First-principles data

Si3Ge2Sn (No. 156), Ge_Si⁰ center (next to 1 Ge and 3 Sn), 24-atom cell
functional: PBE
computed energy gap between occupied and unoccupied states: 0.000 eV

Sn5SiGe6 (No. 156), As_Ge center (site 5 of 6), 16.7% As
functional: LAK
computed energy gap between occupied and unoccupied states: 0.000 eV

ordered MoSe0.75Te1.25 (No. 156)
functional: rev-vdW-DF2
computed energy gap between occupied and unoccupied states: 0.072 eV

In3GaAl2P6 (P3m1), neutral In vacancy (site 1 of 3), 36-atom cell
functional: r²SCAN
computed energy gap between occupied and unoccupied states: 0.000 eV

In3P2Sb (No. 156), As_P center (site 1 of 2), 1 in 8
functional: HSE06
computed energy gap between occupied and unoccupied states: 0.160 eV

VS2O8 (No. 146)
functional: HSE06
computed energy gap between occupied and unoccupied states: 0.000 eV
largest local magnetic moment (spin contribution): 0.979 μB

NaAuF4 (sodium tetrafluoroaurate) (No. 140)
functional: PBE
computed energy gap between occupied and unoccupied states: 2.050 eV

Al5GaP2As3Sb (No. 8), Zn_Al center (next to 1 As, 1 P and 2 Sb), 6.67% Zn
functional: mBJ
computed energy gap between occupied and unoccupied states: 0.000 eV